Simulation summary

compound; symmetry; theory; result
Sr6RhPt2; P-31m; r2SCAN; "minimum strontium–rhodium bond distance d_min 3.01 Å; minimum strontium–platinum bond distance d_min 3.02 Å"
Tl₂NbBr₄F₂; No. 139; r²SCAN+rVV10; energy separation to the next valence band of the same spin 1.47 eV
Rb₃Nb₃O₆(BO₃)₂; No. 157; r2SCAN; formation enthalpy -2.73 eV per atom
Sr₂RhSnO₆ (strontium rhodium tin oxide); No. 14; r2SCAN; "maximum local spin magnetic moment μ_spin within a sphere 0.48 Bohr magnetons; min E(other magnetic orders) − min E(altermagnetic orders) -7.9 meV per magnetic atom"
Ir₃Te₄S₂; No. 12; r2SCAN; "reflectivity (450 nm) 49 %; reflectivity (550 nm) 45 %; reflectivity (633 nm) 45 %; reflectivity (650 nm) 45 %"
K₂CeBr₂Cl₄; No. 12; r²SCAN+rVV10 shifted to the HSE06 gap; "n(0) 1.80; clamped-ion dielectric permittivity ε(∞) 3.25; index of refraction at 589 nm 1.88; long-wavelength Δn 0.073; Δn at 589 nm 0.106; Abbe number V_d 12"
Sc2Pd2Ge; C2/c; r2SCAN; "position of the reflectivity dip 430 nm; reflectivity at the bottom of the spectral dip 42 %"
intermetallic Ca₂Ir₂Al; No. 71; r2SCAN; "mean Bader effective charge Q_B of Ca 1.35 e; mean Bader effective charge Q_B of Ir -2.17 e; mean Bader effective charge Q_B of Al 1.64 e"
intermetallic Y₂InPb₃; No. 65; r2SCAN; "imaginary part of the interband dielectric function at 0.5 eV 90; imaginary part of the interband dielectric function at 0.75 eV 75; imaginary part of the interband dielectric function at 1 eV 47; imaginary part of the interband dielectric function at 1.25 eV 33; imaginary part of the interband dielectric function at 1.5 eV 27; imaginary part of the interband dielectric function at 2 eV 19"
Ga₂TeSeS; No. 9; r²SCAN+SOC; "valence-band spin splitting 6 meV; valence-band spin-splitting coefficient α 0.24 eV Å; spin splitting of the conduction band 10 meV; spin-splitting strength α in the conduction band 0.36 eV Å"
Ba₂SrSbO₆; No. 148; r2SCAN; "Ba 5p orbital occupancy per atom 5.9; band center ε_5p − E_F of occupied Ba states -10.65 eV; Sb 5s orbital occupancy per atom 0.6; band center ε_5s − E_F of occupied Sb states -6.75 eV; Sb 5p orbital occupancy per atom 1.0; band center ε_5p − E_F of occupied Sb states -3.62 eV"
KLiAgCl₃ (potassium lithium silver chloride); No. 11; r²SCAN+rVV10; calculated band gap E_g 3.33 eV
SrNiAsH; No. 129; r2SCAN; "position of the reflectivity dip 430 nm; reflectivity at the bottom of the spectral dip 25 %"
Nb₂V₄C₃P₃; No. 15; r2SCAN; "Nb 4d partial density of states at the Fermi level per eV per Nb atom 0.38; V 3d partial density of states at the Fermi level per eV per V atom 0.92; C 2p partial density of states at the Fermi level per eV per C atom 0.077; P 3p partial density of states at the Fermi level per eV per P atom 0.11"
intermetallic MgPd₂In; No. 123; r2SCAN; "bare conduction-electron plasma energy E_p 7.73 eV; lowest bare plasma energy over all polarisations 7.31 eV; lowest plasmon energy 11.49 eV; localised surface plasmon Q factor (−ε_1/ε_2) for 633 nm light 1.5; solar absorptance of an opaque sample 26 %; luminous transmittance T_lum for a 10 nm thin film 54 %"
Na3Sc2IrO6; C2/m; r2SCAN; "E_hull 23 meV per atom; E_coh per atom 5.41 eV per atom; mass density 5.49 g/cc; formation energy E_f calculated with spin–orbit coupling (SOC) -2.463 eV per atom"